Calculated properties

orthorhombic NbTaPo6 (Amm2)
functional: r2SCAN+rVV10
density ρ: 10.77 g cm⁻³
energy relative to competing phases: 13 meV per atom
cohesive energy (E_coh): 3.86 eV/atom
density of states at the Fermi level: 0.48 per eV per atom

tetragonal ZnW2VNbTi2 (I4mm)
functional: DFT-r2SCAN
density ρ: 10.17 g cm⁻³
cohesive energy (E_coh): 5.49 eV/atom
density of states at the Fermi level: 1.01 per eV per atom

CuAl3Se (R-3m)
functional: DFT-r2SCAN
density ρ: 3.81 g cm⁻³
cohesive energy (E_coh): 3.79 eV/atom
density of states at the Fermi level: 0.194 per eV per atom

monoclinic Zn3Si2O7 (P21)
functional: DFT-r2SCAN
density ρ: 4.16 g cm⁻³
energy relative to competing phases: 50 meV per atom
cohesive energy (E_coh): 5.11 eV/atom

NiIrSi (Pnma)
functional: DFT-r2SCAN
density ρ: 12.80 g cm⁻³
energy relative to competing phases: 30 meV per atom
cohesive energy (E_coh): 6.03 eV/atom
density of states at the Fermi level: 0.60 per eV per atom

cubic CoV3Ti4 (Im-3m)
functional: DFT-r2SCAN
density ρ: 5.49 g cm⁻³
energy relative to competing phases: 13 meV per atom
cohesive energy (E_coh): 4.78 eV/atom
density of states at the Fermi level: 1.18 per eV per atom

monoclinic Al2Ga3In3Mg8Sr4N16 (Pm)
functional: DFT-r2SCAN
density ρ: 4.73 g cm⁻³
energy relative to competing phases: 21 meV per atom
cohesive energy (E_coh): 4.18 eV/atom

orthorhombic Pd2Ra3S (Cmmm)
functional: DFT-r2SCAN
density ρ: 7.30 g cm⁻³
energy relative to competing phases: 53 meV per atom
cohesive energy (E_coh): 3.62 eV/atom
density of states at the Fermi level: 0.19 per eV per atom